PBEsol on HSE06 geometries predicts that a Si dangling bond (backed by three Si, a centre of the Pb family) (charge 0; spin moment 1 μB; 1.0 Å into the Si0.75Ge0.25 from the interface; nearest its centre are Si at 0.0 Å, Si at 2.3 Å and Si at 2.3 Å) in a stack of SiO2 on the (110) surface of Si0.75Ge0.25 constrained in plane to the silicon lattice (remark: atoms' shifts narrowly missed their lab check; one small model of the interface) has an initial-state ΔBE(O 1s) due to the defect (avg. of 2 atoms, 4.0 Å from defect center) of -0.01 eV and an initial-state ΔBE(O 1s) due to the defect (avg. of 2 atoms, 4.2 Å from defect center) of -0.01 eV.
PBEsol on HSE06 geometries predicts that an O vacancy with added N (charge -1; at the interface; nearest its centre are N at 0.0 Å, Si at 1.7 Å and Ga at 1.9 Å) in a stack of amorphous SiO2 on an amorphous InGaZnO4 substrate (remark: atoms' shifts narrowly missed their lab check; one small model of the interface; includes a wider rearrangement of the stack) has a defect-induced O 1s XPS binding energy shift in the initial-state approximation for the one atom of the highest-valued of 3 types located 2.8 Å from the center of the defect of 0.12 eV, a defect-induced initial-state O 1s binding-energy shift for one atom 3.0 Å from the defect center (lower-valued of 2 site types at that distance) of -0.20 eV, a defect-induced O 1s core-level binding energy shift (initial-state approximation, single atom at 3.0 Å from the defect centre, higher-valued of 2 groups there) of 0.00 eV, an O 1s ΔBE due to the defect (initial state, single atom, r = 3.2 Å from the defect centre) of -0.04 eV, an O 1s ΔBE due to the defect (initial state, single atom, r = 3.3 Å from the defect centre) of -0.53 eV and an O 1s ΔBE due to the defect (initial state, single atom, r = 3.4 Å from the defect centre) of -0.57 eV.
PBEsol on HSE06 geometries gives an O vacancy (charge +2; 1.1 Å into the amorphous Al2O3 from the interface; nearest its centre are O at 1.5 Å, Al at 1.7 Å and Al at 2.2 Å) in a stack of amorphous ZrO2 on an amorphous Al2O3 substrate (remark: atoms' shifts narrowly missed their lab check; one small model of the interface) a defect-induced initial-state O 1s binding-energy shift for one atom 2.7 Å from the defect center (lower-valued of 2 site types at that distance) of 0.18 eV, a defect-induced O 1s core-level binding energy shift (initial-state approximation, single atom at 2.7 Å from the defect centre, higher-valued of 2 groups there) of 0.76 eV, a defect-induced initial-state O 1s binding-energy shift for one atom 2.9 Å from the defect center (lower-valued of 2 site types at that distance) of 0.25 eV, a defect-induced O 1s core-level binding energy shift (initial-state approximation, single atom at 2.9 Å from the defect centre, higher-valued of 2 groups there) of 0.58 eV, an O 1s ΔBE due to the defect (initial state, single atom, r = 3.0 Å from the defect centre) of 0.28 eV and an Al 2p ΔBE due to the defect (initial state, single atom, r = 3.2 Å from the defect centre) of 0.60 eV.
PBEsol on HSE06 geometries gives an O vacancy (charge +2; 0.1 Å into the amorphous Al2O3 from the interface; nearest its centre are Al at 2.0 Å, Zn at 2.1 Å and O at 2.2 Å) in a stack of amorphous Al2O3 on amorphous InGaZn4O7 (remark: atoms' shifts narrowly missed their lab check; one small model of the interface; includes a wider rearrangement of the stack) a defect-induced initial-state O 1s binding-energy shift for one atom 2.6 Å from the defect center (lower-valued of 2 site types at that distance) of 0.47 eV, a defect-induced O 1s core-level binding energy shift (initial-state approximation, single atom at 2.6 Å from the defect centre, higher-valued of 2 groups there) of 1.11 eV, an Al 2p ΔBE due to the defect (initial state, single atom, r = 2.6 Å from the defect centre) of 0.14 eV, an O 1s ΔBE due to the defect (initial state, single atom, r = 2.7 Å from the defect centre) of 0.80 eV, an O 1s ΔBE due to the defect (initial state, single atom, r = 2.9 Å from the defect centre) of 0.72 eV and an Al 2p ΔBE due to the defect (initial state, single atom, r = 3.0 Å from the defect centre) of 0.49 eV.